| crystal | space group | system | expt. | functional | remark | Debye temperature from elastic constants [K] |
|---|---|---|---|---|---|---|
| TiSiC2 | R3m | R3m order with 38% unlike pairs | - | PET-OMAD-S (machine-learned potential) | - | 656.2 |
| Nb₂WHfO₈ | Cmmm | - | - | r2SCAN | - | 528.7 |
| RhPt₅ | Cmmm | lattice fixed to that of RhRu₅ | - | PBEsol | - | 350.6 |
| Hf₄N₃ | C2/m | - | - | HSE06 | - | 437.9 |
| NbCoNiAl | F4̄3m | - | - | revTPSS | doubtful: the cell isn't fully relaxed | 370.8 |
| YAg₅ | C2/m | - | - | r2SCAN | - | 179.8 |
| Al₂TaC₂ | C2/c | - | - | PBEsol | - | 485.4 |
| NiAl₂S₄ | C2/m | - | - | r2SCAN | - | 459.8 |
| La2ScSn2 | Immm | - | - | r2SCAN | - | 264.0 |
| BeMg3S2Te2 | R3m | - | - | PBEsol | - | 260.5 |
| CsRb₃P₂Br₁₀ | Pmm2 | lattice fixed to that of CsRb₃P₂Cl₁₀ | - | r2SCAN | - | 177.0 |
| BaAgLiSe₂ | Cmme | - | - | r2SCAN | - | 209.9 |
| Yb₂O₂Se | P3̄m1 | at 3 GPa | - | r2SCAN | - | 379.2 |
| MgCo₂Sn | P4/mmm | - | - | LDA | - | 440.7 |
| NaGeBiTe₃ | P3m1 | - | - | PBEsol | - | 193.0 |
| Ir₂PtNi | Cmcm | - | - | PBEsol | - | 375.5 |
| Li₂MgI₄ | Cmmm | - | - | vdW-DF2 | - | 178.8 |
| Ni₃AgCu₂Al₂ | Pmmm | - | - | r2SCAN | - | 436.8 |
| Cu₂Se | Cmcm | - | Cu2Se (α, Fm-3m): Debye temperature = 235 K | PBEsol | - | 233.6 |
| Rb₂KAu₃Bi₂ | R3̄m | - | - | PBEsol | - | 102.9 |
| TaCu₅ | Cmmm | - | - | r2SCAN | - | 301.8 |
| TiAl₇ | Fm3̄m | - | - | PBEsol | doubtful | 459.2 |
| Ca2CdZnO2S2 | P3m1 | - | - | r2SCAN+rVV10 | - | 368.8 |
| Al2B2P3N | P3m1 | - | - | PBEsol | - | 779.9 |
| PbVO₃ | P4/mmm | - | - | PBEsol | - | 483.8 |
| VCuGa₂ | P4/mmm | - | - | r2SCAN | - | 451.9 |
| NaGaGeO₄ | I4̄ | - | - | PBEsol+D3(BJ) | doubtful: it relaxed to a cell whose proportions differ from the given one's by over 8% | 329.9 |
| Ba2Se3 | P-1 | - | - | PBEsol | - | 140.1 |
| CaPdCu | Imma | - | - | PBEsol | - | 315.8 |
| HfRhP | Pnma | - | - | PBEsol | - | 424.6 |
| Hf₂FeCu | P4/mmm | - | - | r2SCAN | - | 303.7 |
| LiIrSi₂O₆ | R3 | - | - | HSE06 | - | 635.5 |